Relaxed structures from a DFT study of the reaction Si3H8* → SiH3SiH2SiH2* + H* on Ru/Si-terminated CsCl-type RuSi(110) precovered with 6.2 CO per nm²

They can include metastable forms and reference structures, such as a clean host or a free molecule. Learned potentials proposed many of the starting structures, and made any amorphous part.

A slab (C6O6Ru32Si32), relaxed in rev-vdW-DF2 with the first 32 atoms held:
76
Lattice="10.1525 0 0 -3.3842 9.5719 0 0 0 25" pbc="T T F"
Ru 0.846 1.196 6
Si 3.384 1.196 6
Ru 5.922 1.196 6
Si 8.46 1.196 6
Si 0 3.59 6
Ru 2.538 3.59 6
Si 5.076 3.59 6
Ru 7.614 3.59 6
Ru -0.846 5.982 6
Si 1.692 5.982 6
Ru 4.23 5.982 6
Si 6.768 5.982 6
Si -1.692 8.375 6
Ru 0.846 8.375 6
Si 3.384 8.375 6
Ru 5.922 8.375 6
Si 0 0 8.072
Ru 2.538 0 8.072
Si 5.076 0 8.072
Ru 7.614 0 8.072
Ru -0.846 2.393 8.072
Si 1.692 2.393 8.072
Ru 4.23 2.393 8.072
Si 6.768 2.393 8.072
Si -1.692 4.786 8.072
Ru 0.846 4.786 8.072
Si 3.384 4.786 8.072
Ru 5.922 4.786 8.072
Ru -2.538 7.179 8.072
Si 0 7.179 8.072
Ru 2.538 7.179 8.072
Si 5.076 7.179 8.072
Ru 0.92 1.145 10.135
Si 0 3.587 10.133
Ru 2.586 3.557 10.118
Ru 7.569 3.625 10.117
Ru -0.917 6.038 10.135
Si 3.393 1.195 10.167
Ru 5.927 1.194 10.174
Si 8.479 1.229 10.159
Si 5.078 3.591 10.159
Si 1.671 5.947 10.159
Ru 4.226 5.987 10.175
Si 6.762 5.988 10.168
Si -1.691 8.376 10.157
Ru 0.873 8.354 10.166
Si 3.383 8.374 10.162
Ru 5.897 8.399 10.168
Ru -0.792 2.398 12.073
Ru 0.786 4.772 12.074
Si -0.004 0.044 12.2
Si 6.843 2.434 12.197
Si 3.305 4.743 12.199
Si 0.003 7.134 12.198
Si 5.064 7.214 12.198
Si 1.704 9.535 12.197
Ru 7.574 0.052 12.348
Si 1.675 2.438 12.312
Ru 4.197 2.43 12.303
Si 8.477 4.733 12.318
Ru 5.968 4.762 12.304
Ru 2.571 7.119 12.348
Ru 7.551 7.232 12.317
Ru -0.773 9.533 12.316
C 2.471 0.074 14.211
C 7.741 0.093 14.235
C 4.507 2.23 14.175
C 5.657 4.949 14.177
C -2.462 7.111 14.213
C 2.403 7.077 14.235
O 4.72 2.098 15.301
O 5.447 5.073 15.305
O 7.844 0.124 15.384
O 2.378 0.155 15.358
O -2.37 7.026 15.36
O 2.297 7.046 15.384
